Simulation summary

RPBE predicts that the (111) surface of NiB (Cmcm) (no spin) has a γ_surf of 1.35 J m⁻².
G0W0 from r2SCAN (with r2SCAN's spin-orbit coupling added) predicts that K2AgSb (Cmcm) has a calculated G₀W₀+SOC gap difference E_g(direct) − E_g(fundamental) of 0.22 eV.
band alignment (HSE06, as a correction to r2SCAN+rVV10) predicts that a (100)-oriented surface of Na2Bi2HfTi2O10 (P21/c) (against: CdTe) has a HSE06 conduction band offset relative to CdTe for the most stable surface of 2.49 eV, a HSE06 hole injection barrier from CdTe at the lowest-energy surface of -0.21 eV and a lower of the HSE06 electron and hole injection barriers from CdTe of -0.21 eV.
r2SCAN predicts that SrNdAlGeO6 (P4/n) has a cell volume per atom of 10.8 Å³ per atom.
r2SCAN predicts that a (001)-oriented surface of CdIn2Zr2S8 (Imm2) has a γ_surf of 0.30 J m⁻².
r2SCAN predicts that SrSiN2 (P21/c) has a Wulff-averaged surface energy of 1.12 J m⁻², a Wulff area ratio A_{hkl}/A_total for the dominant form of 43 %, an equilibrium morphology flatness of 2, an equilibrium crystal shape (ECS) elongation of 1.16, a sphericity of the Wulff shape of 0.84 and a formation energy of a 5 nm nanoparticle of -1.253 eV atom⁻¹.
HSE06 predicts that BaSmAlO4 (P212121) (remark: 4f levels left out) has a calculated electronic band gap of 5.83 eV.
r2SCAN+rVV10 predicts that In7AlS8 (Pm) has a hydrogenic acceptor binding energy of 43.7 meV, an effective acceptor Bohr radius a_A of 11.7 angstrom, an ionisation energy of a hydrogen-like donor of 31.4 meV, a hydrogenic donor radius of 16.2 angstrom and a static relative permittivity ε_r screening a point charge of 13.9.
r2SCAN gives H_i in Ti2GaC MAX phase (P63/mmc) (remark: in a cell of 24 atoms) a binding energy (BE) of one additional H atom of 0.05 eV and a volume change on inserting one H atom of 1.9 Å3.
r2SCAN predicts that Va_O^0 in InGaO2 (R-3m) has a change in net magnetic moment per vacancy of 0.00 μB.
r2SCAN gives CsMg4As3 (P4/mmm) a magnetic moment of 0.00 μ_B/atom.
r2SCAN predicts that Nd2MgCu2 (P4/mbm) has a crystal density of 6.28 g/cm³, a ΔE vs. competing phases of -12 meV atom⁻¹ and a Fermi-level density of states of 0.89 per eV per atom.
r2SCAN gives a (112)-oriented surface of URh6Sn (P4/mmm) a vacuum work function of 4.22 eV.
r2SCAN gives Ti2W7N10 (Pm) a cell volume per atom of 11.0 Å³ per atom.
HSE06 gives Sr3CdB8S16 (P2) a calculated band gap with SOC of 2.79 eV.
the study of doping limits (r2SCAN+rVV10, against HSE06's band edges) gives MgZn3Se4 (P-43m) a p-type doping limit above the VBM of -0.17 eV, a CBM energy minus n-type Fermi-level pinning energy of -0.05 eV and a higher of the two doping limits, each measured into the gap from its band edge of -0.05 eV.
r2SCAN gives ZnSc(PO4)(SO4) (I-4m2) a cell volume per atom of 10.4 Å³ per atom.
r2SCAN gives Cs2Ba3Mo3Re2O20 (I-4) a Wulff area ratio A_{hkl}/A_total for the dominant form of 72 %, an equilibrium morphology flatness of 5.68, an equilibrium crystal shape (ECS) elongation of 1 and a formation energy of a 5 nm nanoparticle of -2.419 eV atom⁻¹.
r2SCAN+rVV10 gives KSc3Te4 (R-3m) a magnetic moment of 0.00 μ_B/atom.
HSE06 predicts that Na2MgSiO4 (Pc) has a calculated min. direct gap of 5.69 eV, a crystal density of 2.66 g/cm³ and a ΔE vs. competing phases of -17 meV atom⁻¹.
r2SCAN predicts that NaLiSr4Co16Al12Si4 (P4mm) has a cell volume per atom of 15.9 Å³ per atom.
r2SCAN gives SrHf6N4S4 (P2/m) a magnetic moment of 0.00 μ_B/atom.
BEEF-vdW predicts that WMoO6 (Pmn21) has a crystal density of 5.46 g/cm³ and a ΔE vs. competing phases of 39 meV atom⁻¹.
r2SCAN predicts that Mg2RhCu3 (R-3m) has a magnetic moment of 0.00 μ_B/atom.